{"compound": "intermetallic CoAuCu₄Sn₆", "space_group": "#164", "system": "under an applied pressure of 20 GPa", "method": "SevenNet-l3i5 (machine-learned potential)", "volume [Å^3/atom]": 16.7}
{"compound": "AlAgSiTe₄", "space_group": "#82", "method": "hybrid DFT (HSE06)", "theoretical bandgap energy [eV]": 1.97}
{"compound": "intermetallic Ba₃CaTa₄Ir₄", "space_group": "#107", "method": "DFT (r2SCAN)", "volume [Å^3/atom]": 26.8}
{"compound": "intermetallic Ti₄MoIr₃", "space_group": "#139", "method": "hybrid DFT (HSE06)", "volume [Å^3/atom]": 14.8}
{"compound": "Pb₂MgSn₃S₆ (lead magnesium tin sulfide)", "space_group": "#12", "method": "hybrid DFT (HSE06)", "theoretical minimum direct band gap [eV]": 0.836, "reciprocal of the direction-averaged inverse hole effective mass [mₑ]": 0.176, "median optical transition energy [eV]": 3.203}
{"compound": "ScGe₂ (scandium digermanide)", "space_group": "#12", "method": "DFT-PBEsol", "volume [Å^3/atom]": 19.4}
{"compound": "intermetallic CoAu₂CuSn₂", "space_group": "#12", "method": "DFT (LDA)", "net spin moment [μB/atom]": 0.00}
{"compound": "Ge2N2O", "space_group": "Cmc21", "system": "+1% uniaxial strain along [010]", "method": "DFT-PBEsol", "average electron effective mass [mₑ]": 0.32}
{"compound": "FeK₂FCl₄", "space_group": "#123", "method": "SevenNet-0 (machine-learned potential)", "remark": "not the ground state", "lowest zone-centre optic mode frequency (negative when imaginary) [cm-1]": 67.55}
{"compound": "NbHfCGe", "space_group": "#164", "system": "+2.4% biaxial strain in (11-20), no Poisson relaxation", "method": "DFT (r2SCAN)", "DOS near E_F (about ±0.2 eV) [states/eV per atom]": 0.375, "energy relative to the unstrained structure [meV atom⁻¹]": 21.37, "direction-averaged in-plane stress σ_ip (positive for tension) [GPa]": 9.034}
{"compound": "ScTiFe2C", "space_group": "P4/mmm", "method": "hybrid DFT (HSE06)", "remark": "doubtful: it includes the strain energy of another functional's geometry", "ΔH_f [eV atom⁻¹]": 0.41}
{"compound": "1T-titanium disulphide", "method": "rev-vdW-DF2", "DOS near E_F (about ±0.2 eV) [states/eV per atom]": 0.180, "avg. Fermi velocity v_F [10⁵ m/s]": 2.914}
{"compound": "Mn₆FeInO₂ (manganese iron indium oxide)", "space_group": "#225", "method": "PBEsol+DMFT", "theoretical bandgap energy [eV]": 0.00}
{"compound": "V3FeAl2C2", "space_group": "P3m1", "system": "-1% biaxial strain in the (0001) plane", "method": "SOGGA", "DOS near E_F (about ±0.2 eV) [states/eV per atom]": 0.502, "spin polarisation near the Fermi level [%]": -20.11, "maximum atom-resolved spin moment [μ_B]": 1.507}
{"compound": "Sc8TeSe3", "space_group": "I4mm", "method": "DFT (r2SCAN)", "ΔH_f [eV atom⁻¹]": -1.09}
{"compound": "Sr2PbB3P3O15", "space_group": "C2", "system": "+3% uniaxial strain along [100]", "method": "DFT (r2SCAN)", "maximum distance from B to its first-shell neighbors [Å]": 1.525, "mean strain normal to the load axis [%]": -0.676}
{"compound": "Li4Nb4SO7", "space_group": "Cm", "system": "+2.25% biaxial strain in the (001) plane", "method": "DFT (r2SCAN)", "lattice parameter along the a axis [Å]": 22.93, "unit-cell parameter b [Å]": 3.027, "cell parameter along the c axis [Å]": 5.080, "ρ [g cm⁻³]": 5.243, "average nearest-neighbor distance [Å]": 2.109, "shortest Nb–X distance (X in the first shell) [Å]": 2.098}
{"compound": "intermetallic NiCuAl₄", "space_group": "#12", "method": "DFT (LDA)", "ΔH_f [eV atom⁻¹]": -0.21}
{"compound": "Rb₃TaSe₄ (rubidium tantalum selenide)", "space_group": "#217", "method": "hybrid DFT (HSE06)", "theoretical bandgap energy [eV]": 2.99}
{"compound": "willemite-II trisilicon tetranitride", "space_group": "#220", "system": "ε_biax = +1% in the (001) plane", "method": "DFT-PBEsol", "static k value": 9.5, "measured": "unstrained Si3N4 (amorphous): static permittivity 7.5"}
{"compound": "SbPTe", "space_group": "#129", "method": "rVV10", "remark": "without LO-TO splitting", "top zone-centre optical mode [cm-1]": 119}
{"compound": "CmS₂", "space_group": "#11", "method": "DFT-PBEsol", "net spin moment [μB/atom]": 0.00}
{"compound": "TiRuO₃ (titanium ruthenium oxide)", "space_group": "#166", "method": "PBEsol+U", "theoretical bandgap energy [eV]": 0.00}
{"compound": "Sr₂ZnF₆ (strontium zinc fluoride)", "space_group": "#139", "method": "DFT (r2SCAN)", "volume [Å^3/atom]": 13.7}